DFT-r2SCAN gives the 10 non-hydroxyl O atoms (those within 4 Å of the defect) at interstitial H (charge +1; as a hydroxyl; nearest metals Ga at 2.3 Å, Zn at 2.6 Å, In at 2.6 Å, Zn at 3.1 Å and Zn at 3.4 Å) in low-density a-InGaZnO4 (ρ = 5.24 g/cm³) (remark: not checked against measurements; a learned potential made the glass; without the cell's charged background, about 0.2 eV higher per unit of positive charge) a mean O 1s binding energy shift in the initial-state approximation, relative to the same atoms without the defect of 0.22 eV.